Calculated properties

optB88-vdW gives a neutral N vacancy (site 1 of 4) in monoclinic GaSc4YN6 (space group No. 10) (24-atom supercell, referenced to the pure elements) (remark: doubtful: it includes the strain energy of another functional's geometry) a formation enthalpy of 2.97 eV.
MACE-MPA-0 (machine-learned potential) predicts that a neutral Ni vacancy in TiNiSi (space group P-62m) (27-atom cell, from the pure elements) has a formation enthalpy of 2.19 eV.
r2SCAN+D3(BJ) gives a neutral In vacancy (next to 3 N) in orthorhombic In5N2PAs2 (space group No. 44) (30-atom supercell, referenced to the pure elements) a formation enthalpy of 4.61 eV.
r2SCAN+rVV10 predicts that a neutral Ni-on-Al antisite in Ti2Ir2NiCuAl2 (space group P-4m2) (32-atom cell, from the pure elements) has a formation enthalpy of 1.76 eV.
PBEsol predicts that a neutral C interstitial in trigonal Ta2HfK3O9 (space group No. 164) (45-atom supercell, referenced to the pure elements) has a formation enthalpy of -0.33 eV.
N12 gives a neutral Mo vacancy (site 2 of 3) in trigonal Mo3NbSSe7 (space group No. 156) (36-atom supercell, referenced to the pure elements) (remark: doubtful: it includes the strain energy of another functional's geometry) a formation enthalpy of 5.61 eV.
HSE06 gives a neutral Al vacancy (site 2 of 3) in tetragonal Al4ZnCu3La2 (space group No. 115) (30-atom supercell, referenced to the pure elements) (remark: doubtful: it includes the strain energy of another functional's geometry) a formation enthalpy of 2.18 eV.
r2SCAN+D3(BJ)-ATM gives a neutral Ga vacancy (site 2 of 2) in monoclinic SnGa2Mg3O8 (space group No. 8) (28-atom supercell, referenced to the pure elements) a formation enthalpy of 9.65 eV.
PBEsol predicts that a neutral N interstitial in Hf3GaC2 (space group P63/mmc) (36-atom cell, from the pure elements) has a formation enthalpy of -0.56 eV.
BEEF-vdW predicts that neutral Ge on the Si site (site 2 of 5) in trigonal Ge2Si5C (space group No. 156) (32-atom supercell, referenced to the pure elements) (remark: doubtful: it includes the strain energy of another functional's geometry) has a formation enthalpy of 0.19 eV.
r2SCAN gives neutral Co on the Ru site (site 3 of 3) in tetragonal CoRu3Y2Si4 (space group No. 115) (30-atom supercell, referenced to the pure elements) a formation enthalpy of 0.37 eV.
optPBE-vdW gives a neutral Cu interstitial in rhombohedral Pt3MgO8 (space group No. 166) (48-atom supercell, referenced to the pure elements) (remark: doubtful: it includes the strain energy of another functional's geometry) a formation enthalpy of -1.25 eV.
PET-OMAD-S (machine-learned potential) predicts that neutral Cu on the Si site (4-fold site) in tetragonal ZnCu4Ca2Si3 (space group No. 115) (30-atom supercell, referenced to the pure elements) has a formation enthalpy of 1.13 eV.
r2SCAN predicts that a neutral As vacancy (site 2 of 4) in Ga2Al5BAs8 (space group Fmm2) (32-atom cell, from the pure elements) has a formation enthalpy of 4.27 eV.
PET-MAD-S 1.6 (machine-learned potential) gives a neutral Ge vacancy (site 4 of 4) in monoclinic ordered Sn0.2Ge0.8 (space group No. 12) (30-atom host supercell, Sn-rich regime) a formation enthalpy of 2.77 eV.
PBEsol predicts that a neutral Ni vacancy in Pt2Ni2Cu2Al9 (space group P-3m1) (45-atom cell, from the pure elements) has a formation enthalpy of 2.24 eV.